First-principles data

We ran r²SCAN on W2Se3S (No. 187) and found that its density of states effective mass of holes m_dh is 1.33 m0, its VB1–VB2 splitting at the VBM is 0.63 eV, its minimum VB1–VB2 splitting over states near the VBM is 0.63 eV and its hole effective mass averaged in the layer plane is 0.51 m0.
We ran r²SCAN on LiCuHfSe3 (No. 36) and found that its density of states effective mass of holes m_dh is 1.88 m0, its VB1–VB2 splitting at the VBM is 0.25 eV, its minimum VB1–VB2 splitting over states near the VBM is 0.09 eV and its limited DOS effective mass of electrons is 1.17 m0.